DFT results

crystal	case	theory	remark	log10 of the uptake rate ratio of Mo(110) to SiO2 at 250 °C	log10 of the uptake rate ratio of Mo(110) to SiO2 at 400 °C
clean (110) surface of molybdenum in comparison with amorphous SiO2 bearing 4.1 OH per square nanometer	initial uptake of MoCl5 after the inhibitor N,N-dimethylaniline (100 Pa; a full layer wherever it stays), precursor at 10 Pa	transition-state theory on optB88-vdW//r2SCAN+rVV10 (no better than guessing on published processes)	r2SCAN+rVV10 missed its lab check on sticking probabilities; first steps on ideal surfaces, not a film's selectivity; one patch of a glass that a learned potential made; the slab has a lower form; this approach missed its lab check on selectivity; uptake on Mo(110) may be too high; uptake on SiO2 may be too low	0.0	0.4